First-principles data

TiW2Al5 in P4/mmm, +1% uniaxial strain along [110], other dimensions held | DFT (r2SCAN) | density of electronic states g(E) within roughly 0.2 eV on either side of the Fermi level 0.552 states/eV per atom | total energy per atom referenced to zero strain 1.429 meV atom⁻¹ | σ_uniaxial (tensile > 0) 3.169 GPa
Rh₃Mn₂Cd in P4/mmm | DFT (LDA) | density of electronic states g(E) within roughly 0.2 eV on either side of the Fermi level 0.891 states/eV per atom | spin polarisation of the electronic states near the Fermi level 63.73 % | maximum local spin moment 3.138 Bohr magnetons